{"compound": "tetragonal BaTiO3", "space_group": "P4mm", "method": "GW (G0W0 from PBEsol)", "calculated direct band gap [eV]": 3.809, "experiment": "smallest direct gap 3.05 eV (298 K, optical absorption)"}
{"compound": "Zr2S2SeTe", "space_group": "Cm", "method": "rev-vdW-DF2", "N(E) within ~0.2 eV of E_F [states/eV per atom]": 0.143}
{"compound": "C6 Sr1", "space_group": "Pm-3m, no. 221", "system": "constrained to the SrB6 lattice", "method": "GGA-PBEsol", "N(E) within ~0.2 eV of E_F [states/eV per atom]": 0.508}
{"compound": "Al1 Ga2 Hf1 Zn3", "space_group": "P1, no. 1", "method": "vdW-DF", "N(E) within ~0.4 eV of E_F [states/eV per atom]": 0.273}
{"compound": "As1 I1 Te1", "space_group": "P3m1, no. 156", "method": "vdW-DF3-opt1", "stiffness matrix element C13 [GPa]": 14.20, "stiffness matrix element C33 [GPa]": 32.04, "stiffness matrix element C44 [GPa]": 14.06, "polycrystalline Poisson's ratio ν (Hill average)": 0.242}
{"compound": "Br6 Ca1 K2 Pb1", "space_group": "Fm-3m, no. 225", "method": "GGA-PBEsol", "remark": "doubtful", "electron effective mass [m_e]": 0.41}
{"compound": "Cd5 Mg1 O6", "space_group": "P31m, no. 157", "method": "r²SCAN", "volume [Å^3/atom]": 16}
{"compound": "Al5 As4 Ga3 P4", "space_group": "P1, no. 1", "method": "HSE", "volume [Å^3/atom]": 17}
{"compound": "Au1 F6 Rb1", "space_group": "R-3, no. 148", "method": "r²SCAN+rVV10", "calculated VBM–CBM gap [eV]": 2.7}
{"compound": "Au2 Cd1 S3 Se1 Si1", "space_group": "Cm, no. 8", "method": "evGW0@r²SCAN", "strong-absorption onset (α = 10 μm⁻¹) [eV]": 3.180, "reflectance R at λ = 589 nm [%]": 23.47, "real refractive index (589 nm)": 2.878, "extinction coefficient k at 589 nm": 0.037, "real refractive index (193 nm)": 2.158, "extinction coefficient k at 193 nm": 1.587}
{"compound": "Mo1 Pt1 Se2 Te2", "space_group": "P-3m1, no. 164", "system": "constrained to the HfPtSe2Te2 lattice", "method": "r²SCAN+rVV10", "remark": "doubtful: the average over energy may be far from the value at the Fermi level itself, and can even change the other way", "N(E) within ~0.2 eV of E_F [states/eV per atom]": 0.423}
{"compound": "Mg2 P2 Sr1", "space_group": "I4/mmm, no. 139", "method": "HSE", "electron effective mass [m_e]": 0.28}
{"compound": "B6 Sc1 V2", "space_group": "P6_3/mmc, no. 194", "method": "PET-OMat-S (machine-learned potential)", "v_t (polycrystal) [km/s]": 7.004, "Θ_D (elastic) [K]": 1123}
{"compound": "VHfS4", "space_group": "I-4", "system": "spins alternating (101) planes", "method": "GGA-PBEsol", "remark": "doubtful: the average over energy may be far from the value at the Fermi level itself, and can even change the other way", "N(E) within ~0.4 eV of E_F [states/eV per atom]": 0.532}
{"compound": "Mg6 O8 W1", "space_group": "Fm-3m, no. 225", "method": "MACE-MPA-0 (machine-learned potential)", "polycrystalline longitudinal sound velocity [km/s]": 6.950, "v_t (polycrystal) [km/s]": 3.977, "Θ_D (elastic) [K]": 597.0}
{"compound": "Al3 Rh2 Ru1", "space_group": "P4/mmm, no. 123", "method": "GGA-PBEsol", "formation energy per atom [eV atom⁻¹]": -1.0}
{"compound": "Cs2 F1 N2", "space_group": "C2/m, no. 12", "method": "PET-MAD-S 1.6 (machine-learned potential)", "wavenumber of the lowest-lying optical phonon at the Brillouin zone centre (negative if imaginary) [cm^-1]": 52.77}
{"compound": "CuPt-ordered Ga2PAs", "system": "at 2 GPa", "method": "r²SCAN", "hole effective mass (harmonic mean over directions) [m_e]": 0.183}
{"compound": "Al1 Ca2 N1 S2", "space_group": "Cmc2_1, no. 36", "method": "TPSSh", "calculated VBM–CBM gap [eV]": 3.8}
{"compound": "Mg7 Pb1 S6 Se2", "space_group": "P3m1, no. 156", "method": "r²SCANh", "calculated VBM–CBM gap [eV]": 2.3}
{"compound": "Pb3 Se3 Te1 Zn1", "space_group": "Pm, no. 6", "method": "r²SCAN", "density ρ [g/cm^3]": 6.262, "mean NN distance [Å]": 2.707, "lattice parameter a [Å]": 6.471, "b lattice parameter [Å]": 4.512, "c [Å]": 9.552, "conventional unit-cell parameter β [degrees]": 90.93}
{"compound": "Mg3 S3 Sn2 Te2", "space_group": "R3m, no. 160", "method": "GGA-PBEsol", "density ρ [g/cm^3]": 4.739, "mean NN distance [Å]": 2.758, "lattice parameter a [Å]": 4.000, "c [Å]": 50.21, "⟨d⟩ from the Mg site to its 6 NNs [Å]": 2.771}
{"compound": "CdI2-type TiTe2", "method": "rev-vdW-DF2", "N(E) within ~0.2 eV of E_F [states/eV per atom]": 0.501, "⟨v_F⟩ [10⁵ m/s]": 4.143, "arithmetic mean of the Voigt and Reuss shear moduli [GPa]": 23.08, "Young's modulus (Voigt–Reuss–Hill average) [GPa]": 56.82, "stiffness matrix element C11 [GPa]": 83.09, "stiffness matrix element C12 [GPa]": 21.37}
{"compound": "Bi1 Sc1 Te1", "space_group": "P4/nmm, no. 129", "method": "GGA-PBEsol", "bulk elastic modulus [GPa]": 65}